Simulation summary

With PET-OMAD-S (machine-learned potential), we obtain for AlAs2Ga3P2 [Cmm2] (remark: without LO-TO splitting) a top zone-centre optical mode of 408 cm^-1.
Calculations on CuNiSrZn [R3m] with r2SCAN yield a ρ(300 K) of 12 μΩ-cm.
Calculations on Nb6MoZn [I4/mmm] with PBEsol yield a N(E) within ~0.2 eV of E_F of 1.061 states/eV per atom, a Hill shear modulus of 44.33 GPa, a VRH Young's modulus of 123.2 GPa, a C11 of 265.4 GPa, a C12 of 157.8 GPa and a C13 of 140.2 GPa.
With PET-OMat-S (machine-learned potential), we obtain for Ca3O4Sr [Pm-3m] (+3% biaxial strain parallel to (001), zero out-of-plane strain) an E_strained − E_unstrained of 18.34 meV/atom and an average of the two in-plane principal stresses (tension taken as positive) of 5.940 GPa.